Computed values

[ωB97M-V//ωB97X-D3(BJ)] the gas-phase dissociation FeH2(CO)⁺ (rearranged) → FeH2 + CO⁺ (remark: not checked against measurements): ΔE of dissociation at 0 K = 8.11 eV
[HSE06 on r2SCAN geometries] amorphous In-Ga-Zn oxide (In:Ga:Zn = 3:1:1), O atom (bonded to 4 In; 3.45 Å from the defect) at an O vacancy (charge 0; the missing O was bonded to 3 In and 1 Ga; nearest metals In at 2.1 Å, In at 2.1 Å, Ga at 2.2 Å, In at 2.4 Å and In at 2.6 Å) (remark: such values missed their lab check; a learned potential made the glass; it may ionize in a larger cell): C_Q (e²qQ/h) of ¹⁷O = -2.85 MHz